First-principles data

gas-phase reaction Cu(acac)(thf) → Cu(acac) + THF, acac: acetylacetonato, thf: tetrahydrofuran
functional: ωB97M(2)//PBE0-D3(BJ)
remark: this method missed its lab check
bond dissociation enthalpy (BDE) at 298 K: 90.6 kJ/mol